DFT results

Crystal	System	Method	Remark	net Ir loading per cycle at T = 100 °C [atoms/nm²]
Ir(acac)3/HI thermal ALD of Ir on the Ir(111) substrate with an extra H$_2$ step ending each cycle	doses: 10 Pa for 2 s then 100 Pa for 10 s then 100 Pa for 10 s, with 5 s purges, acac: acetylacetonate	a mean-field microkinetic model on optB88-vdW//rev-vdW-DF2 (worse than guessing on published processes)	this model missed its lab check; the model has no sink for the precursor's carbon, so any that stays limits growth; no growth of Ir, with solid C favoured; that may be false, as this functional puts deposition too far uphill	0.00